Computed values

When LiSrCrF6 (P312) is calculated with r²SCAN+U, the electron eff. mass (ab plane) is 14 m₀ and the electron m* (∥ c) is 8.7 m₀.

When double perovskite Ca2FeWO6 (P2_1/c) is calculated with r²SCAN+U, the electron effective mass at 13° from the c axis is 1.6 m₀, the effective mass of electrons along the crystallographic b axis is 2.5 m₀ and the electron effective mass m* along a direction tilted 13° from the reciprocal axis a* is 5.4 m₀.